| Formula | Case | Method | Remark | Lower bound on the orders of magnitude by which uptake is faster on W(110) than on Si$_{3}$N$_{4}$ at 150 °C | Lower bound on the orders of magnitude by which uptake is faster on W(110) than on Si$_{3}$N$_{4}$ at 250 °C | Lower bound on the orders of magnitude by which uptake is faster on W(110) than on Si$_{3}$N$_{4}$ at 350 °C | Upper limit of log10 of the uptake rate on W(110) over that on Si$_{3}$N$_{4}$ at 150 °C | Upper limit of log10 of the uptake rate on W(110) over that on Si$_{3}$N$_{4}$ at 250 °C | Upper limit of log10 of the uptake rate on W(110) over that on Si$_{3}$N$_{4}$ at 350 °C |
|---|---|---|---|---|---|---|---|---|---|
| bare W(110) vs. amorphous Si$_{3}$N$_{4}$ (4.3 nm⁻² NH$_{2}$, 4.3 nm⁻² NH) | initial uptake of tetrakis(tert-butoxo)hafnium after the inhibitor acetylacetone (enol) (100 Pa; a full layer wherever it stays), precursor partial pressure 10 Pa | transition-state theory on optB88-vdW//r2SCAN+rVV10 (no better than guessing on published processes) | r2SCAN+rVV10 missed its lab check on sticking probabilities; first steps on ideal surfaces, not a film's selectivity; one patch of a glass that a learned potential made; the limits are for a further step that takes 1 s or no time; the slab has a lower form; this approach missed its lab check on selectivity; uptake on W(110) may be too high | 51.5 | 41.5 | 34.7 | 61.8 | 49.9 | 41.8 |